First-principles data

Q: What does HSE06-D3(BJ)//r²SCAN+rVV10 give for the etch step (*CH2)(*O)2SiF + HF(g) + NH3(g) → (*O)2SiF2 + *CH3 + NH3(g) (HF breaking the Si-C back bond, with NH3 as the proton's relay; CH2 in place of one of the site's O neighbours) on SiO₂(101) (α-cristobalite) with a surface hydroxyl density of 4.9 nm⁻² in the form of single silanols (lateral cell area of 1.63 nm²) (remark: r2SCAN+rVV10 missed its lab check on barriers)?
A: The intrinsic activation energy (relative to the adsorbed reactant) is 2.33 eV, the ETS relative to the separated reactants is 0.84 eV and the energy barrier of the back reaction from the adsorbed products is 1.83 eV.

Q: What does HSE06-D3(BJ)//r²SCAN+rVV10 give for the etch step (*Si)Si(OH)3 + H2O2(g) → *Si(OH) + Si(OH)4(g) (H2O2 breaking the last Si-Si back bond; once the site has reacted with 2 H2O) on Si(110) surface with each topmost Si atom bonded to one H atom (periodic slab with a lateral area of 1.25 nm²) (remark: r2SCAN+rVV10 missed its lab check on barriers; a lower path may exist)?
A: The energy barrier from the adsorbed reactants to the transition state is 1.29 eV and the ETS (relative to separated reactants) is 0.78 eV.

Q: What does RPBE//r²SCAN+rVV10 give for the etch step (*N)2(*NH)SiF + HF(g) → (*N)(*NH)SiF2 + *NH (HF breaking the Si-N back bond (to *N)) on F/NH-terminated β-Si₃N₄(0001) (6.0 F/nm², 6.0 NH/nm²) (periodic slab with a lateral area of 1.50 nm²) (remark: r2SCAN+rVV10 missed its lab check on barriers)?
A: The energy barrier from the adsorbed reactants to the transition state is 1.33 eV and the ETS (relative to separated reactants) is 1.35 eV.

Q: What does RPBE//r²SCAN+rVV10 give for the reaction O-H* + (O)2BCl* → (O)3B* + HCl (later ligand exchange; following O-H* + BCl3 → O-BCl2* + HCl and then O-H* + O-BCl2* → (O)2BCl* + HCl; the grafted B is bonded to two O and one OH of the surface) on hydroxylated α-Al₂O₃(0001) with 15.3 bridging OH/nm² (1.37 nm² slab cell) (remark: r2SCAN+rVV10 missed its lab check on barriers)?
A: The activation barrier is 0.17 eV, the reverse barrier height with respect to the products in their adsorbed state is 0.45 eV and the Ea,overall incl. desorption (largest energy increase from any state to a later one) is 0.17 eV.

Task: estimate the r²SCAN on r²SCAN+rVV10 geometries result for the reaction Si-O + HCl → Si-Cl + H-O of one molecule with one Si-O bond in amorphous Si₂₈B₆P₄O₇₅ (BPSG, 3 B : 2 P : 14 Si) (via the lowest-energy TS located among the bonds studied) (remark: barely checked against measurements; the glass is a bond-switching model; probably about 0.2 eV too low, to judge by coupled cluster on molecules; a higher saddle may lie on the way).
Answer: E_act with respect to the molecule's most favorable state next to the bond 1.36 eV

Task: estimate the rev-vdW-DF2//r²SCAN+rVV10 result for the ligand transfer F* + Hacac → acac* + HF, which hands acac to a top Al atom (originally bonded to 5 F) on α-AlF₃ (112̄0) surface (lateral cell area of 1.39 nm²) (remark: r2SCAN+rVV10 missed its lab check on barriers; a lower path may exist; the saddle may be that of another motion).
Answer: intrinsic activation energy (relative to the adsorbed reactant) 0.88 eV, ETS relative to the separated reactants -1.23 eV and energy barrier of the back reaction from the adsorbed products 0.91 eV

Task: estimate the HSE06-D3(BJ)//r²SCAN+rVV10 result for the reaction AsHC(CH3)3* → AsH* + H* + CH2C(CH3)2(g) (β-hydride elimination; the group's β H atom goes to a surface Ge atom that is two bonds from its site) at the two atoms of one dimer (Ge-AsHC(CH3)3 and Ge-H) on Ge(001)-(2×1) with no spectator adsorbates around the reaction site (2.56 nm² slab cell) (remark: not checked against measurements; a lower path may exist).
Answer: activation barrier 2.55 eV and reverse barrier height with respect to the products in their adsorbed state 1.51 eV

Task: estimate the ωB97M-V//r²SCAN+rVV10 result for the etch step *HfF + HF(g) → *HfF-F + H (on 1 O), where F is shared with Hf (HF splitting its H-F bond; once the site has reacted with 1 HF) on bare monoclinic HfO2(-111) (1.31 nm² cell) (remark: not checked against measurements; a higher saddle may lie on the way; the saddle covers only a later part of the step).
Answer: energy barrier from the start of the reaction path 0.05 eV and ETS relative to the separated reactants -1.40 eV

Q: What does HSE06-D3(BJ)//r²SCAN+rVV10 give for the reaction SiH2Cl* → SiH2* + Cl* (decomposition of an adsorbed fragment; the group's Cl moves to a surface Si atom that is three or more bonds from its site, and its Si atom bonds to a surface Si atom that is two bonds from its site) at the two atoms of one dimer (Si-SiH2Cl and Ge-Cl) on Si(001)-(2×1) with no spectator adsorbates around the reaction site (2.36 nm² slab cell) (remark: r2SCAN+rVV10 missed its lab check on barriers; a state with two lone dangling bonds may have a lower, spin-polarized form; the reference surface relaxed to a lower form)?
A: The activation barrier is 0.55 eV and the reverse activation barrier Ea(rev) is 1.02 eV.

Q: What does rev-vdW-DF2//r²SCAN+rVV10 give for the reaction PH3(g) → PH2* + H* (dissociative adsorption; PH2 goes to the Ga atom and H to the As atom) at two bonded surface atoms (bare Ga and bare As) on clean GaAs(111)A-2×2 (1.66 nm² cell) (remark: r2SCAN+rVV10 missed its lab check on barriers)?
A: The activation barrier from the adsorbed state is 1.21 eV, the TS energy vs. separated reactants is 0.79 eV and the reverse activation barrier Ea(rev) is 0.90 eV.

Q: What does PBE0-D3(BJ) on r²SCAN+rVV10 geometries give for the reaction Ge-Ge + H2O → Ge-OH + H-Ge of one molecule with one Ge-Ge bond in GeSe (amorphous) (average of 3 typical bonds) (remark: barely checked against measurements; a learned potential made the glass; probably about 0.2 eV too low, to judge by coupled cluster on molecules; many such bonds gave no path; at some sites the attacked bond doesn't fully break; at some sites it includes the molecule's move from another atom, where it may react more easily)?
A: The E_act with respect to the molecule's most favorable state next to the bond is 2.18 eV.

Q: What does HSE06-D3(BJ)//r²SCAN+rVV10 give for the reaction C2H5* → H* + C2H4(g) (β-hydride elimination; the group's β H atom goes to a surface As atom that is bonded to its site) at a threefold atom at the trench's edge and the dimer atom that it bears (In-C2H5 and bare As) on β2(2×4) InAs (001) slab with an otherwise bare surface (2.96 nm² slab cell) (remark: not checked against measurements)?
A: The energy barrier measured from the start of the path is 1.46 eV and the reverse barrier height with respect to the products in their adsorbed state is 0.53 eV.

Task: estimate the rev-vdW-DF2//r²SCAN+rVV10 result for the reaction Mg(C5H5)2(g) + H* → MgC5H5* + C5H6(g) (exchange with a surface group; the molecule's C atom bonds to the surface group's H atom, and the rest of the molecule stays on the surface) at a surface P atom on H-covered GaP(001)-2×2 (one H on each dimer, 1.18 nm² cell) (remark: not checked against measurements).
Answer: activation barrier from the adsorbed state 0.64 eV, TS energy vs. separated reactants -0.01 eV, reverse barrier height with respect to the products in their adsorbed state 0.12 eV and Ea,overall incl. desorption (largest energy increase from any state to a later one) 0.74 eV

Task: estimate the r²SCAN+rVV10 result for the reaction Ge-S + HBr → Ge-Br + H-S of one molecule with one Ge-S bond in GeS₂ (amorphous) (via the lowest-energy TS located among the bonds studied) (remark: barely checked against measurements; a learned potential made the glass; probably about 0.2 eV too low, to judge by coupled cluster on molecules; the molecule may have easier ways to react).
Answer: E_act with respect to the molecule's most favorable state next to the bond 0.03 eV

Task: estimate the RPBE//r²SCAN+rVV10 result for the reaction OMe* + H* → MeOH (ligand's removal by adsorbed hydrogen; following MeOH → OMe* + H*) on clean Co(0001) (0.84 nm² slab cell) (remark: not checked against measurements).
Answer: reaction barrier, largest energy increase from a minimum to a saddle 1.43 eV, reverse barrier height with respect to the products in their adsorbed state 0.95 eV and Ea,overall incl. desorption (largest energy increase from any state to a later one) 1.43 eV

Task: estimate the HSE06-D3(BJ)//r²SCAN+rVV10 result for the reaction N-H* + InMe3 → N-InMe2* + CH4 (first ligand exchange) on GaN(101̄0) surface with one NH₂ bonded to each topmost Ga atom and one H to each topmost N atom (periodic cell with a 0.99 nm² cross section) (remark: r2SCAN+rVV10 missed its lab check on barriers; a lower path may exist).
Answer: Ea (from the adsorbed state) 1.46 eV, energy of the transition state with respect to the infinitely separated reactants 0.26 eV, back-reaction barrier from the surface-bound products 1.69 eV and overall ΔE‡ including the desorption step (greatest rise from any state to any that follows it) 1.46 eV

Task: estimate the HSE06-D3(BJ)//r²SCAN+rVV10 result for the ligand transfer O* + COCl2 → O-COCl* + Cl*, which hands Cl to a top Zr atom (originally bonded to 6 O) on bare (1̄11) surface of monoclinic ZrO₂ (lateral cell area of 1.33 nm²) (remark: not checked against measurements; a lower path may exist).
Answer: intrinsic activation energy (relative to the adsorbed reactant) 0.17 eV, ETS relative to the separated reactants -0.69 eV, barrier height for the reverse reaction 2.38 eV and Ea,overall (largest rise from any state to a later one) 0.17 eV

Task: estimate the ωB97M-V//r²SCAN+rVV10 result for the reaction GaCl3(g) + NH2* → NH(GaCl2)* + HCl(g) (exchange with a surface group; the two bonds swap partners) at a surface Al atom on otherwise H-covered AlN(0001) (H on three top atoms in four, a neighbouring Al bears H, 1.00 nm² cell) (remark: not checked against measurements; a higher saddle may lie on the way; a lower path may exist; no saddle was found; the surface rearranged as it relaxed).
Answer: energy barrier measured from the start of the path 3.20 eV

Task: estimate the rev-vdW-DF2//r²SCAN+rVV10 result for the reaction CH3* + H* → CH4(g) (recombinative desorption) at the two atoms of one dimer (Ge-CH3 and Sn-H) on otherwise Cl-covered Ge(001) with a (2×1) reconstruction (2.56 nm² slab cell) (remark: r2SCAN+rVV10 missed its lab check on barriers; the surface rearranged as it relaxed).
Answer: activation barrier 1.65 eV and reverse barrier height with respect to the products in their adsorbed state 1.58 eV

Task: estimate the HSE06-D3(BJ)//r²SCAN+rVV10 result for the ligand transfer F* + AlCl(CH3)2 → CH3* + AlFCl(CH3), which hands CH3 to a top Ti atom (originally bonded to 4 O and 2 F) on anatase TiO₂(101) fluorinated to 10.3 F per nm² (lateral cell area of 1.16 nm²) (remark: r2SCAN+rVV10 missed its lab check on barriers; a higher saddle may lie on the way; its electronic state is in doubt; the path was followed in a higher electronic state).
Answer: intrinsic activation energy (relative to the adsorbed reactant) 0.46 eV

Q: What does r²SCAN+rVV10 give for the reaction AsH3(g) + Cl* → AsH2* + HCl(g) (exchange with a surface group; the molecule's H atom bonds to the surface group's Cl atom, and the rest of the molecule stays on the surface) at a surface Al atom on (110)-oriented AlAs surface, otherwise free of adsorbates (H* on a neighboring As, 1.36 nm² periodic cell) (remark: not checked against measurements; the barrier may be largely the molecule's release from another site; the saddle may be that of another motion)?
A: The Ea (from the adsorbed state) is 1.88 eV, the energy of the transition state with respect to the infinitely separated reactants is 0.84 eV, the back-reaction barrier from the surface-bound products is 0.08 eV and the overall ΔE‡ including the desorption step (greatest rise from any state to any that follows it) is 2.37 eV.

Task: estimate the RPBE//r²SCAN+rVV10 result for the ligand transfer F* + AlCl(CH3)2 → Cl* + AlF(CH3)2, which hands Cl to a top Ni atom (originally bonded to 5 F) on NiF₂(110) (lateral cell area of 1.20 nm²) (remark: r2SCAN+rVV10 missed its lab check on barriers; no saddle was found; the ligand ends on another atom).
Answer: intrinsic activation energy (relative to the adsorbed reactant) 0.13 eV